Computed values

a single Ta adatom on monolayer MoSe2, unreacted with the surface by rev-vdW-DF2 (remark: the same calculation in r2SCAN+rVV10 missed its lab check; rests on an intact structure that is metastable against reacting with the surface) -> binding energy relative to the free atom (positive = bound) 2.33 eV
bare Ge(100), with buckled dimers (p(2×2)), N atom (in C2H6N; bonded to 2 C, and to Ge of the surface) of the adsorbed product of the step Ti(NMe2)4 → Ti(NMe2)3* + NMe2*, coverage 0.78 per nm² by HSE06 ΔSCF on r2SCAN+rVV10 geometries (remark: its lab check passed, but had no case like this; the product may have lower forms) -> N 1s binding energy (referenced to the vacuum level of the adsorbate-free surface, calibrated to one measured line) 402.55 eV
diamond (carbon), substitutional palladium (Pd_C), charge -1, spin 3/2, about Td symmetry, nucleus: Pd with 12 C at 1.87 to 2.58 Å, part of the defect and with the most spin by HSE06 (remark: transition-metal guests' couplings missed their lab check; the orbital term is left out, and may be large) -> anisotropic hyperfine parameter b for ¹⁰⁵Pd (A∥ = a + 2b) 0.00 MHz
cubic InAl₃P₄ (space group P-43m, #215), hydrogen at the phosphorus position (H_P), ordered structure, atoms exchanged with the bulk elements by rev-vdW-DF2 with HSE06 band edges (remark: not checked against measurements) -> midgap formation energy 2.89 eV, equilibrium charge state for a mid-gap Fermi level 0.00 e
cubic trinickel aluminide (space group Pm-3m, #221), randomly distributed O interstitials, 12.0 per 100 host sites, ferromagnetic initial configuration by PBEsol (remark: any ferromagnetism of this host is weak, and may not be real) -> magnetic moment magnitude averaged over atoms 0.08 μ_B, maximum absolute atomic magnetic moment 0.55 μ_B
monoclinic HfO2 (space group P21/c), interstitial Ta, in its lowest form at each charge by HSE06 (remark: the supercell may bias an open shell's anisotropy; not checked against measurements) -> hydrostatic strain-induced shift in formation energy for charge state q = 0 at ΔV/V = -1.5% 256 meV, hydrostatic strain-induced shift in formation energy for charge state q = 0 at ΔV/V = +1.5% -245 meV, strain-induced shift in formation energy under -2% in-plane biaxial strain on (001), charge state q = 0 560 meV, strain-induced shift in formation energy under +2% in-plane biaxial strain on (001), charge state q = 0 -485 meV, strain-induced shift in formation energy for charge state q = 0, uniaxial stress along [100], ε = -1% 108 meV, strain-induced shift in formation energy for charge state q = 0, uniaxial stress along [100], ε = +1% -105 meV
zinc-blende GeSi (space group F-43m, #216), iridium at the germanium position (Ir_Ge), ordered model, charge q = 0, spin moment 1 μB per defect, n_def = 1×10²⁰ cm⁻³ by r2SCAN + T-matrix and Boltzmann transport (remark: this method missed its lab check; leaves out scattering by the defect's spin or reorientation; the real, disordered material conducts heat much less well) -> lattice thermal conductivity at 300 K with a boundary scattering length of 20 nm 7.19 W/mK, lattice thermal conductivity at 300 K with a boundary scattering length of 100 nm 13.3 W/mK, lattice thermal conductivity at 300 K with a boundary scattering length of 1000 nm 19.6 W/mK
breaking of the Si-O bond in a cluster model of SiO₂, Si(OH)₃-OSi(OSiH₃)₃, on reaction with HF₂⁻ in the aqueous phase, microsolvated by 3 extra waters, 1 mol/L etchant, associative route by LC-ωPBE-D3(BJ)/SMD//B3LYP-D4 (remark: this method missed its lab check) -> free energy of activation ΔG_act (25 °C, max. rise from reactants or any prior minimum) 59.3 kJ/mol, per-bond log10 TST rate (rate in s⁻¹) for 1 M etchant at T = 25 °C 2.4
3-atom Sb nucleus on a Pt(111) substrate, minimum-energy configuration found, non-reacted with the surface by r2SCAN+rVV10 (remark: this method missed its lab check; a larger cell may hold a lower, longer shape; the program warned about an electronic state) -> energy per atom to break the cluster up completely into isolated adatoms on the surface -0.33 eV, adatom detachment energy (one atom, final state an isolated adatom) -0.47 eV, per-atom atomisation energy of the adsorbed cluster into gas-phase atoms, leaving the clean slab 4.71 eV
hexagonal rhenium (space group P6₃/mmc, #194), unsupported 0.42-nm-thick nanosheet with (10-11) faces, made, 4 atomic planes, both surfaces ending in Re 0.35 Å above the adjacent plane as cut by RPBE on rescaled r2SCAN geometries (remark: not checked against measurements) -> excess energy with respect to bulk at 0 K 1.365 eV/atom, effective surface energy γ_eff at 0 K (excess energy per nominal area) 3.08 J m-2
wurtzite GaN (space group P63mc), Be on Ga's site next to Zn on Ga's site, charge -1, spin 1/2, about C1 symmetry, nucleus: Ga with 4 N at 1.94 to 1.97 Å, 3.45 Å from the atom with the most spin by HSE06 -> ⁶⁹Ga nuclear quadrupole coupling eQV_zz/h -10.1 MHz, asymmetry of the EFG tensor 0.51, net unpaired spin inside the atomic Voronoi polyhedron -0.002 electrons, s-orbital spin population in the atom's PAW sphere -0.001 electrons, p-orbital spin population in the atom's PAW sphere -0.001 electrons, d-orbital spin population in the atom's PAW sphere 0.001 electrons
hydroxylated alpha-Al₂O₃ (0001) surface with 15.3 bridging OH groups per square nanometre, reaction O-AlMeCl* + O3 → O-AlCl(OOOMe)* (oxidant's insertion; following O-H* + AlMe2Cl → O-AlMeCl* + CH4; the grafted Al is bonded to one O and two OH of the surface), surface cell area 1.37 nm² by ωB97M-V//r2SCAN+rVV10 (remark: not checked against measurements; a barrierless path may exist; a higher saddle may lie on the way; its electronic state is in doubt; one determinant describes ozone poorly; the saddle covers only a later part of the step) -> forward barrier from the beginning of the reaction path 0.23 eV
polar orthorhombic (Pca21) HfO₂ with La on 6.25% of the cation sites and P on 6.25% of the cation sites, zero stress, one Hf₂₈La₂P₂O₆₄ special quasirandom structure (SQS) by r2SCAN (remark: not checked against measurements) -> average ion-clamped dielectric constant ε∞ 4.52
the reaction Ni(iPr-dad)2* → Ni(iPr-dad)* + iPr-dad* on Al/Ni-terminated NiAl(110) precovered with 0.6 iPr-dad per nm², 1.64 nm² cell, iPr-dad: 1,4-diisopropyl-1,4-diazabutadiene by harmonic transition-state theory on optB88-vdW//rev-vdW-DF2 (remark: the same calculation in rev-vdW-DF2 missed its lab check on clean surfaces' barriers; the path may rise further; any barrier to entering the layer is left out; only an estimate, as no saddle converged; may be too fast, as any rise to the separated fragments isn't counted) -> log10 of the reactive sticking coefficient at 300 °C, neglecting site blocking by the layer -5.0
Si(100)(2×1) with 0.5 ML NH₂ and 0.5 ML H paired on each dimer, with NH₂ confined to one side of the row, O atom (bonded to C and Al; accepting an H bond from N) of intact adsorbed AlMe2(OiPr), surface coverage 0.85 nm⁻² by HSE06 ΔSCF on r2SCAN+rVV10 geometries (remark: its lab check passed, but had no case like this) -> O 1s binding energy (referenced to the vacuum level of the adsorbate-free surface, calibrated to one measured line) 534.61 eV
clean Ir(111) surface, band of the symmetric Ru-C stretch of CH bonded to two C and Ru (one mode per cell) at the reacting site after the step RuCp2 → Ru(C5H5)* + C5H5*, 1.0 nm² supercell by rev-vdW-DF2 (remark: such values missed their lab check in r2SCAN+rVV10; the product may have lower forms) -> harmonic vibrational wavenumber ν̃ 309 cm⁻¹